{"formula": "Hg7Dy", "sg": "I4/mmm", "xc": "r2SCAN, with independent particles", "imaginary refractive index k of the film at 193 nm": 1.16, "n_film(193 nm)": 0.83, "absorber thickness for OD = 3 at λ = 193 nm [nm]": 98}
{"formula": "DyHf4Hg5", "sg": "Cmmm", "xc": "r2SCAN, with independent particles", "imaginary refractive index k of the film at 193 nm": 1.81, "n_film(193 nm)": 1.27, "absorber thickness for OD = 3 at λ = 193 nm [nm]": 61}